Calculated properties

We ran PBEsol on yttrium- and chlorine-doped TiO2 anatase (1 Y in place of titanium and 1 Cl in place of oxygen in 8 formula units) (lowest arrangement found, stress-free, space group P1, the ideal anatase cell's axes a ≤ b) (remark: not checked against measurements; functionals give different space groups; includes local shifts around the defects) and found that its mean polar displacement of Ti along a is 0.052 Å, its mean polar displacement of Ti along b is 0.015 Å and its mean polar displacement of Ti along c is 0.013 Å. When rutile-structured TiO2 ((100) film clamped to the lattice of RhO2, space group Pnn2, the ideal rutile cell's axes) is calculated with LDA (remark: not checked against measurements; undoped rutile TiO2 comes out much too soft), the mean polar displacement of Ti along a is 0.000 Å, the mean polar displacement of Ti along b is 0.000 Å and the mean polar displacement of Ti along c is 0.132 Å. When the anatase polymorph of TiO2 with 1 La and 1 Ta incorporated substitutionally at Ti sites for every 8 formula units (lowest arrangement found, stress-free, space group P1, the ideal anatase cell's axes a ≤ b) is calculated with PBEsol (remark: not checked against measurements; includes local shifts around the defects), the mean polar displacement of Ti along a is 0.022 Å, the mean polar displacement of Ti along b is 0.025 Å and the mean polar displacement of Ti along c is 0.074 Å. When a perovskite cell of 8 SrTiO3 units with co-substitution of 4 Sr by La and 4 Ti by Al (one quasi-random cell, stress-free, space group Cc, pseudocubic axes a ≤ b ≤ c) is calculated with PBEsol (remark: not checked against measurements; omits the quantum motion that keeps real SrTiO3 non-polar; includes local shifts around the defects), the mean polar displacement of Ti along a is 0.009 Å, the mean polar displacement of Ti along b is 0.015 Å, the mean polar displacement of Ti along c is 0.015 Å and the ionic polarization from formal charges is 1.4 μC/cm².